First-principles data

Q: What does r2SCAN with semicore states give for a Ga atom (bonded to 4 O at 1.79 to 1.90 Å) in amorphous InGaZnO4 cooled from the melt at 270 K/ps (defect-free, melt-quenched sample 8) (remark: such values missed their lab check; a learned potential made the glass; the sign means little, as η is near 1)?
A: The ⁷¹Ga C_Q is 16.2 MHz.

Q: What does HSE06+rVV10 on r2SCAN+rVV10 geometries give for one Ir adatom on free-standing 1L 1H-MoS2 with one substitutional Nb (Nb_Mo) (remark: the same calculation in r2SCAN+rVV10 missed its lab check)?
A: The adsorption energy at the most stable site, relative to the isolated atom (positive = bound) is 4.09 eV, the transition-state energy for penetration relative to the free atom is -1.27 eV, the relative energy of the deepest site (zero: adatom on pristine sheet) is -1.06 eV and the energy at the through-sheet saddle point with respect to an adatom on the defect-free sheet is 1.76 eV.

Q: What does r2SCAN-D4/SMD//B3LYP-D4 with 12 explicit outer waters give for the aqueous ligand substitution [NbO(OH)3(H2O)2] + NH2OH → [NbO(NH2OH)(OH)3(H2O)] + H2O (ligand, in any protonation state: hydroxylamine) (remark: not checked against measurements, and ωB97M-V/SMD's mean absolute error on binding constants is 1.8 log units)?
A: The log Keq at 25 °C is 5.1.

Task: estimate the r2SCAN-D4/SMD//B3LYP-D4 with 12 explicit outer waters result for the aqueous-phase ligand substitution step [SiO(C6H4O2)(OH)2]²⁻ + C6H6O2 ⇄ [Si(C6H4O2)2(OH)2]²⁻ + H2O (ligand, in any protonation state: catecholate) (remark: not checked against measurements, and ωB97M-V/SMD's mean absolute error on binding constants is 1.8 log units).
Answer: log Keq at 25 °C 7.1

Task: estimate the r2SCAN+rVV10 result for an isolated AlN(0001) slab of 3 cation planes built from the P6_3mc wurtzite phase ((2×2) surface cell of 33 Å², F⁻ added to the positive face and H⁺ to the negative face, 3 of each) (remark: not checked against measurements).
Answer: interlayer separation Δz between cation planes 1 and 2 (plane 1 at the positive polar surface) 2.492 Å and interlayer separation Δz between cation planes 2 and 3 (plane 1 at the positive polar surface) 2.494 Å

Task: estimate the PBEsol ΔSCF on r2SCAN+rVV10 geometries result for a C atom (in C2H7HfO3; bonded to 3 H and O; one of 2 alike) of the adsorbed product of the step O-Hf(OMe)3* + H2O → O-Hf(OH)(OMe)2* + MeOH (earlier: Hf(OMe)4 monomer binds at O-H and loses OMe as MeOH) on hydroxylated monoclinic HfO2(-111), with 2.3 terminal OH and 2.3 bridging OH per nm² (coverage 0.76 per nm²) (remark: its lab check passed, but had no case like this; the product may have lower forms).
Answer: C 1s core-electron binding energy (CEBE) from the adsorbate-free substrate's vacuum level on a scale anchored to one measured line 291.16 eV

Q: What does CCSD(T)//PBE0-D3(BJ) give for the gas-phase reaction AlCl2(NEtMe) → AlCl2(NHMe) + C2H4 (remark: not checked against measurements)?
A: The ΔH^‡(298 K), single step is 313.7 kJ/mol.

Task: estimate the RPBE//rev-vdW-DF2 result for the reaction CH2NH* → CH2N* + H* on Si-terminated PtSi(011) (axes b < a < c).
Answer: ETS − EIS, with the adsorbed reactant as initial state 1.42 eV and apparent activation energy relative to the gas-phase reactant -0.05 eV

Task: estimate the r2SCAN+rVV10 result for bis(ethylcyclopentadienyl)ruthenium adsorbed on a full inhibitor layer of acetic acid (bound by AcOH → C2H3O2* + ½ H2; 7.4 per nm²), less one molecule per cell, on bare W(110) surface (1.48 nm² surface unit cell).
Answer: shortest C···C distance between the molecule and an inhibitor 3.27 Å, z(Ru, precursor) − z(top heavy atom, undisturbed layer) 4.9 Å and Bader net charge of the adsorbate 0.01 e

Task: estimate the r2SCAN+rVV10 result for the reaction 1/2 S2(g) → S(surface) on S adsorbed on clean NiAl(110), coverage 1.1 nm⁻² (surface unit cell of 0.92 nm²) (remark: this method missed its lab check).
Answer: average reaction energy from zero to this coverage -2.67 eV

Q: What does LAK on r2SCAN geometries give for a hydroxyl's H at an O vacancy holding two H (charge +2) in amorphous In-Ga-Zn oxide (In:Ga:Zn = 3:1:2) (remark: such values missed their lab check, which had only other elements; a learned potential made the glass; some sites include a lasting rearrangement of the glass)?
A: The site-averaged ²H NMR quadrupolar coupling magnitude C_Q (5 sites) is 0.224 MHz, the ²H nuclear quadrupole coupling constant C_Q (absolute value, minimum over 5 sites) is 0.136 MHz, the maximum magnitude of the ²H quadrupolar coupling constant C_Q over 5 sites is 0.304 MHz and the 1σ spread in the magnitude of C_Q(²H) across 5 sites is 0.068 MHz.

Q: What does HSE06 (partly with r2SCAN force constants) + T-matrix and Boltzmann transport give for Cu at the Ga position (CuGa) in ZB gallium monoarsenide (charge -2, defect conc. 1E20 cm-3, w/o free-carrier scattering) (remark: the same calculation in r2SCAN missed its lab check on dopants that give free carriers; the defect's scattering is probably a little low; the change in the bonds probably reaches beyond the atoms calculated)?
A: The kL (T = 300 K, boundary scattering length 20 nm) is 6.28 W/(m K), the kL (T = 300 K, boundary scattering length 100 nm) is 13.5 W/(m K) and the kL (T = 300 K, boundary scattering length 1000 nm) is 25.2 W/(m K).

Task: estimate the rev-vdW-DF2 result for *CH3C(O)2CHC(CH)O → *CH3C(O)2CHC(C)O + *H over Ru(10-11) (remark: this method missed its lab check).
Answer: ETS − EIS, with the adsorbed reactant as initial state 0.46 eV

Q: What does transition-state theory with Eckart tunneling on r2SCAN-D4//ωB97X-D3(BJ) give for Ni(CO)3 + H2 → NiH2(CO)3 (gas phase, oxidative addition) (remark: the same calculation in ωB97M-V missed its lab check on rates; may be far slower at low pressure)?
A: The log10 of the high-pressure-limit rate constant (cm³ molecule⁻¹ s⁻¹) at 100 °C is -30.6, the log10 of the high-pressure-limit rate constant (cm³ molecule⁻¹ s⁻¹) at 200 °C is -26.6, the log10 of the high-pressure-limit rate constant (cm³ molecule⁻¹ s⁻¹) at 300 °C is -24.0 and the log10 of the high-pressure-limit rate constant (cm³ molecule⁻¹ s⁻¹) at 400 °C is -22.1.

Task: estimate the rev-vdW-DF2 result for the band of the bend of SiH bonded to two C and Si (the lower in wavenumber of 2 such; one mode per cell) at the reacting site before the step CH3(g) + H* → CH4(g) (at a surface Si atom) on H-covered 3C-SiC(001)-2×1 (1.5 nm² cell) (remark: not checked against measurements; less sure, as it couples to atoms that were held).
Answer: integrated IR absorption intensity per cell, polarised along the surface normal 0.0 km/mol

Q: What does rev-vdW-DF2 give for dissociation of adsorbed SiH2N(CH3)2 into SiHN(CH3)2* and H* on Si-terminated NiSi2(111) (remark: not checked against measurements)?
A: The reaction energy with each species adsorbed separately is -0.11 eV.

Task: estimate the PBE0-D3(BJ) on r2SCAN+rVV10 geometries result for the reaction Mg-O + H2O → Mg-OH + H-O of one molecule with one Mg-O bond in MgSiO3 glass (at a representative 2.35 Å Mg–O bond, with the attacked Mg coordinated by 6 O, and the leaving O by 1 Si and 3 Mg at 79°, 113° and 126° to that bond) (remark: a learned potential made the glass; the molecule falls apart with no barrier).
Answer: calculated supercell band gap at Γ in the product state 6.31 eV

Q: What does r2SCAN-D4//ωB97X-D3(BJ) give for the gas-phase dissociative electron attachment e⁻ + SiMe(SiH3) → SiMe + SiH3⁻ (remark: not checked against measurements)?
A: The thermochemical threshold at 0 K is 1.13 eV.

Task: estimate the ωB97M-V/SMD//B3LYP-D4 with no outer waters result for [CoCl2(OH)(H2O)3](aq) (octahedrally coordinated, singlet spin state) (remark: a closed shell was kept, though an open one is lower).
Answer: min. Co-Cl Wiberg bond order (WBO) 0.53, largest Co–Cl Wiberg bond order 0.54, WBI of the Co–O(hydroxide) bond 0.59, minimum cobalt–water Wiberg bond index 0.23 and maximum cobalt–water bond order (Wiberg) 0.26

Task: estimate the HSE06 result for V_Ga-mediated Be_Ga diffusion in α-gallium mononitride (path: the lowest for long-range travel within one plane, charge -4) (remark: the pair may not be bound; a rival form or path lies close; not checked against measurements).
Answer: ΔVm (> 0 if the migration barrier rises under compression) 6.1 Å³, strain derivative of the migration barrier for biaxial strain in the (001) plane (tensile positive) -175 meV/%, minimum strain derivative of the migration barrier over orientations, uniaxial stress along [100] (tensile strain positive) -80 meV/% and maximum strain derivative of the migration barrier over orientations, uniaxial stress along [100] (tensile strain positive) -49 meV/%

Q: What does RPBE//rev-vdW-DF2 give for the reaction Co(Me-amd)2(g) + AlI3(g) → CoAl(s) + 2 CH3CN(g) + 2 HCN(g) + H2(g) + 3/2 I2(g) + 2 CH4(g) (Me-amd: N,N'-dimethylacetamidinate) (remark: this method missed its lab check, putting depositions too far uphill)?
A: The electronic reaction energy ΔEr is 2.80 eV, the reaction free energy ΔG(T = 200 °C, pi = 1 bar for each gas) is -2.04 eV, the reaction free energy ΔG(T = 300 °C, pi = 1 bar for each gas) is -2.91 eV and the reaction free energy ΔG(T = 400 °C, pi = 1 bar for each gas) is -3.77 eV.

Task: estimate the rev-vdW-DF2 result for the reaction Al(CH3CH(CH2)CH3)2(CH2CHCH2)* → Al(CH3CH(CH2)CH3)2* + CH2CHCH2* on Al/Rh-terminated RhAl(110) (remark: this method missed its lab check; a bond is so stretched that an adsorbate may be little more than its pieces; the barrier may be far too high, as the path may not begin at the reactant's lowest pose; the path may not begin at the reactant's pose; no saddle was found on the path).
Answer: Ea along the proposed path (from the adsorbed reactant) 0.41 eV

Task: estimate the scalar-relativistic ωB97M-V result for an isolated Mn⁰–Rh⁰ atom pair (lowest electronic state found, relative to the separated-atom limit) (remark: not checked against measurements).
Answer: E_int at R = 0.25 Å 11407.2 eV, E_int at R = 0.3 Å 7359.7 eV, E_int at R = 0.35 Å 4936.3 eV, E_int at R = 0.4 Å 3439.5 eV, E_int at R = 0.45 Å 2460.0 eV and E_int at R = 0.5 Å 1806.7 eV

Q: What does r2SCAN+rVV10 give for the etch step (*O)2Si(CH3)2 + H2O(g) → (*O)2Si(CH3)(OH) + CH4(g) (H2O replacing CH3) on amorphous SiO2 functionalized with Si-CH3 at 4.1 groups per nm² (reacting Si: initial d(Si-O) = 1.64, 1.65 Å, d(Si-C) = 1.84, 1.85 Å, 1.85 Å bond broken, 1.45 nm² supercell) (remark: one patch of a glass that a learned potential made; one site of one small amorphous model; charges from the smooth valence density)?
A: The q_Bader(reacting Si) at the TS is 3.05 e, the q_Bader(reacting C) at the TS is -0.64 e, the q_Bader(reacting O) at the TS is -1.38 e and the q_Bader(reacting H) at the TS is 0.46 e.